DFT results

NaCl-type magnesium telluride; HSE06; calculated E_gap 1.05 eV [measured: MgTe (phase not stated): band gap 3.49 eV]
CoRhMo2 in #123; SevenNet-l3i5 (machine-learned potential); formation energy -0.04 eV atom⁻¹
BaCaPt4Bi2Sb2 in Pm, 1 + 1 superlattice; PBEsol; DOS near EF (about ±0.4 eV) 0.492 states/eV per atom
Zn4RhCoMn2 in #123, (1,1) superlattice; AM05; magnetization M 1.02 μB per atom
K2Na2PoTe in P4mm, 1 + 1 superlattice; r2SCAN; onset energy of strong light absorption (abs. coeff. 10/μm) 3.272 eV; reflectance at 589 nm 16.71 %; optical constant n at 589 nm 2.383; imaginary refractive index (589 nm) 0.007; optical constant n at 193 nm 1.204; imaginary refractive index (193 nm) 1.573
Pd3CuAgSb in Pmmm, 1 + 1 superlattice; HSE06; formation energy -0.36 eV atom⁻¹
CaMgSn2O6 in Amm2, 1 + 1 superlattice; HSE06; Mg–neighbour distance averaged over the 8 closest atoms 2.368 Å
GaAlB2N3Sb in #160, (1,1) superlattice; r2SCAN+rVV10; ρ 5.072 g/cm3; mean distance to the closest neighbouring atom 1.778 Å; length of lattice vector a 2.864 Å; lattice parameter c 38.99 Å; average nearest-neighbor distance for gallium atoms 1.854 Å; average nearest-neighbor distance for aluminum atoms 1.912 Å